Q: What does DFT-PBEsol give for the band of the O-H stretch of hydrogen-bonded OH bonded to In and Zr (one mode per cell) at the reacting site before the step O-ZrCl3* + H2O → O-ZrCl2(OH)* + HCl (earlier: ZrCl4 binds at O-H and loses Cl as HCl) on OH-terminated amorphous InGaZnO4 (6.9 OH nm⁻²) (1.2 nm² per periodic cell) (remark: such values missed their lab check in r2SCAN+rVV10; one small patch, and a learned potential made the glass; other bonds also changed, which the equation doesn't show)?
A: The vibrational frequency in the harmonic approximation is 1773 1/cm.

Q: What does harmonic transition-state theory on r2SCAN+rVV10//rev-vdW-DF2 give for the reaction Ru(acac)2(CO)2* + O* → Ru(acac)2(CO)* + CO2* on Ru(10-15) (acac: acetylacetonate) (remark: the same calculation in rev-vdW-DF2 missed its lab check on barriers; a lower path, on which other bonds change too, may exist; the barrier may be far too high, as the path may not begin at the reactant's lowest pose; only an estimate, as no saddle converged)?
A: The lg(kf/s⁻¹) at 200 °C, site-normalised, unit coverages is -4.9, the lg(kf/s⁻¹) at 300 °C, site-normalised, unit coverages is -1.8, the lg(kf/s⁻¹) at 400 °C, site-normalised, unit coverages is 0.4 and the lg(k_rev/s⁻¹) at 300 °C, site-normalised, unit coverages is -16.4.

Task: estimate the TASK on r2SCAN+rVV10 geometries result for 2H-phase WSe2 (P63/mmc) with 2.08% Cl-for-Se substitution (dopant concentration 6.7×10²⁰ cm⁻³) (non-SOC calculation, bulk layered phase, ordered array of charge-neutral dopants, undoped lattice constants from r2SCAN+rVV10) (remark: the same calculation in HSE06 missed its lab check).
Answer: optical mass for the same number of electrons added to the frozen bands of the undoped host 0.569 m_0 and unscreened plasma frequency ħω_p (rigid-band model of the undoped host, same electron density) 1.28 eV

Task: estimate the DD-PBE0 on HSE06 geometries result for the Cl–F complex (ClO–FO) in baddeleyite (zirconium oxide) (charge +1, spin 1/2, on the O site with 3 Zr at a mean 2.09 Å and the O site with 3 Zr at a mean 2.09 Å, about C1 symmetry, nucleus: Zr with 7 O at 2.05 to 2.28 Å, 3.18 Å from the atom with the most spin) (remark: not checked against measurements).
Answer: quadrupolar coupling constant of ⁹¹Zr -10.1 MHz

Q: What does r2SCAN ΔSCF on r2SCAN+rVV10 geometries give for an O atom (bonded to H and C) of intact adsorbed HCOOH on bare Cu(100) surface (adsorbed at a surface density of 0.99 × 10¹⁴ per cm²) (remark: not checked against measurements)?
A: The O 1s BE shift (adsorbate-free surface WF added, ref. O bound to H and C in HCOOH gas) is -2.41 eV, the initial-state part of the O 1s shift (relative to O bonded to H and C in gaseous HCOOH, after adding the adsorbate-free surface's work function) is 0.89 eV and the final-state (screening) part of the O 1s shift (relative to O bonded to H and C in gaseous HCOOH, after adding the adsorbate-free surface's work function) is -3.30 eV.

Task: estimate the HSE06 on r2SCAN geometries result for an O atom (bonded to 3 Ga at 1.82 to 2.03 Å) in amorphous InGaZnO_x (In/Ga/Zn molar ratio 1/4/1) (quenched, defect-free, sample ID 4) (remark: such values missed their lab check; a learned potential made the glass).
Answer: ¹⁷O C_Q -4.32 MHz

Task: estimate the r2SCAN+rVV10 result for the etch step (*NH)2(*O)Si(OH) + HCl(g) → (*NH)2SiCl(OH) + *OH (HCl breaking the Si-O back bond) on amorphous Si2N2O surface with 1.7 NH2/nm², 3.4 OH/nm² and 3.4 NH/nm² (site: Si, initial bonds: O 1.62 Å, O 1.66 Å, N 1.70 Å, N 1.73 Å, bond broken: 1.66 Å, cell area: 1.18 nm²) (remark: its edge-sharing tetrahedra may be unusually reactive; one patch of a glass that a learned potential made; one site of one small amorphous model; the surface is metastable, as it has a lower form).
Answer: r(Si–Cl) (newly formed bond, product) 2.06 Å and r(O–H) (newly formed bond, product) 0.97 Å

Task: estimate the PW6B95-D3(BJ)//ωB97X-D3(BJ) result for the gas-phase reaction Ru(C2H5)Cp(CO)2 + SiF(OH)(OSiH3)2 → Ru(OSiF(OSiH3)2)Cp(CO)2 + C2H6 (second reactant: a molecular model of a silanol beside a fluoride; surface modeled: silica) (remark: not checked against measurements; one step's saddle wasn't found in DFT).
Answer: singlet TS enthalpy at 298 K with respect to the isolated reactants (step 1 of 2) 112.8 kJ/mol

Task: estimate the r2SCAN+rVV10//rev-vdW-DF2 result for the splitting of the cyclic adsorbate CH2CHCHCHCHCH into adsorbed C6H6 and one hydrogen adatom on the (100) face of rhodium (remark: not checked against measurements).
Answer: reaction energy E_rxn, non-interacting separate adsorbates -0.93 eV

Task: estimate the RPBE//r2SCAN+rVV10 result for the reaction O-In(NMe2)2* + H2O → O-In(NMe2)(OH)* + HNMe2 (co-reactant's ligand exchange; following O-H* + In(NMe2)3 → O-In(NMe2)2* + HNMe2; the grafted In is bonded to one O and one OH of the surface) on hydroxylated rutile-phase SnO2(110) bearing 4.7 terminal and 4.7 bridging OH groups per nm² (in-plane supercell area 1.29 nm²) (remark: r2SCAN+rVV10 missed its lab check on barriers; sensitive to the slab's thickness; the starting fragment isn't quite the equation's).
Answer: barrier height referenced to the adsorbed state 0.30 eV, TS energy vs. separated reactants -0.06 eV, reverse activation energy from the adsorbed products 0.57 eV and ΔE‡_overall, largest rise from any state to a subsequent one, desorption step included 0.30 eV

Q: What does PBEsol on HSE06 geometries give for the F–Ti complex (FO–TiHf) in baddeleyite-type hafnium dioxide (charge -1, spin 1, on the O site with 3 Hf at a mean 2.08 Å, about C1 symmetry, nucleus: Ti with 6 O at 2.13 to 2.34 Å and 1 F at 2.22 Å, part of the defect and with the most spin) (remark: transition-metal guests' couplings missed their lab check; much of the isotropic part may be the PAW potential's error; the orbital term is left out, and may be large)?
A: The A_iso(⁴⁷Ti) is 30.1 MHz.

Q: What does HSE06-D3(BJ) on r2SCAN+rVV10 geometries give for a bilayer of WSiGeN4 (N-Ge-N-W-N-Si-N from the bottom) on MoSi2N4 in AbBcBbA AbBcBbA stacking (site letters run upward, cations lowercase and anions uppercase, layers constrained to equal in-plane lattice constants) (remark: not checked against measurements)?
A: The electrostatic potential difference (vacuum above minus vacuum below) is 560.9 mV.

Q: What does DFT-r2SCAN give for the Hf–Zr complex (HfLa–ZrLa) in hexagonal lanthanum(III) oxide (space group P-3m1) (charge +2, on the O site with 4 La at 2.37 to 2.45 Å, atom: Zr with 5 O at 2.01 to 2.16 Å, part of the defect)?
A: The QTAIM atomic charge of Zr in the ground state is 2.55 e.

Task: estimate the DFT-PBEsol result for wurtzite-type Al0.75Sc0.25N containing Hf at 6.25% of cation sites and charge-balancing cation vacancies at 2.08% of cation sites ((0001) film, +2% biaxial strain, one Al32Sc12Hf3N48 SQS, lowest-barrier unconstrained switching path found, 48 f.u.) (remark: not checked against measurements).
Answer: switching barrier Eb 32.1 meV per formula unit

Q: What does DFT-r2SCAN give for an O atom (bonded to 2 Ga and 1 Zn at 1.80 to 1.97 Å) in amorphous InGaZnO_x (In/Ga/Zn molar ratio 2/3/1) (quenched, defect-free, sample ID 6) (remark: such values missed their lab check; a learned potential made the glass)?
A: The ¹⁷O C_Q is 5.46 MHz and the EFG asymmetry parameter η is 0.20.

Q: What does RPBE on rescaled r2SCAN geometries give for Cl at an interstitial site (Cl_i) in tantalum mononitride (space group P-6m2) (Cl kicks out one N and occupies its site, Cl2 partial pressure of 1 bar, neglecting compound formation) (remark: not checked against measurements; the small cell strains the interstitial, raising its energy)?
A: The log₁₀ solubility of Cl (Cl/host atomic ratio) at 100 °C is -128.5, the log₁₀ solubility of Cl (Cl/host atomic ratio) at 400 °C is -73.3 and the log₁₀ solubility of Cl (Cl/host atomic ratio) at 800 °C is -47.7.